{"formula": "TlInAsBr", "sg": "#69", "case": "(001) in-plane biaxial strain of -1.5%", "xc": "PET-MAD-S 1.6 (machine-learned potential)", "energy relative to the unstrained cell [meV/atom]": 2.784, "mean in-plane stress, positive in tension [GPa]": -0.973}
{"formula": "PtAs2O6", "sg": "#162", "xc": "GGA-PBEsol", "density of states within about 0.2 eV of the Fermi level [states/eV per atom]": 0.362}
{"formula": "NiZnSn2", "sg": "#164", "case": "(0001) in-plane biaxial strain of -1%", "xc": "GGA-PBE", "volume [Å³ per atom]": 19.5}
{"formula": "Ta2O5", "sg": "Cmmm", "case": "-2.4% biaxial strain in the (001) plane", "xc": "PET-MAD-S 1.6 (machine-learned potential)", "energy relative to the unstrained cell [meV/atom]": 29.64, "mean in-plane stress, positive in tension [GPa]": -15.29}
{"formula": "LiAgTa2O6", "sg": "#146", "case": "(0001) in-plane biaxial strain of -0.5%", "xc": "GGA-PBEsol", "energy relative to the unstrained cell [meV/atom]": 0.521, "mean in-plane stress, positive in tension [GPa]": -1.131}
{"formula": "SmRuSi", "sg": "#129", "case": "(001)-plane biaxial strain: +2.4%, cell clamped out of plane", "xc": "MACE-MPA-0 (machine-learned potential)", "energy relative to the unstrained cell [meV/atom]": 18.45, "mean in-plane stress, positive in tension [GPa]": 5.868}
{"formula": "NbIr6Ge6", "sg": "P6/mmm", "xc": "RPBE", "density of states within about 0.4 eV of the Fermi level [states/eV per atom]": 0.411}
{"formula": "ZrWO5", "sg": "Pm", "xc": "PET-OMat-S (machine-learned potential)", "lowest optical phonon at the zone centre (negative if imaginary) [cm⁻¹]": 40.76}
{"formula": "TiPtS4", "sg": "#156", "case": "lattice parameters set to SnPtS4 values", "xc": "GGA-PBE", "theoretical smallest direct gap [eV]": 0.180}
{"formula": "BaPd2P2", "sg": "#139", "case": "C2/m symmetry prior to optimization", "xc": "PW91", "remark": "doubtful", "density of states within about 0.2 eV of the Fermi level [states/eV per atom]": 0.422}
{"formula": "silica", "sg": "#141", "xc": "rSCAN", "remark": "doubtful: it includes the strain energy of another functional's geometry", "energy relative to the P41212 structure [meV/atom]": 189.3}
{"formula": "Hg4SSe2Te", "sg": "#156", "xc": "SevenNet-0 (machine-learned potential)", "shear modulus (Hill average) [GPa]": 7.73, "Young's modulus (Hill average) [GPa]": 21.78, "elastic constant C11 [GPa]": 48.48, "elastic constant C12 [GPa]": 35.86, "elastic constant C13 [GPa]": 32.00, "elastic constant C33 [GPa]": 60.43}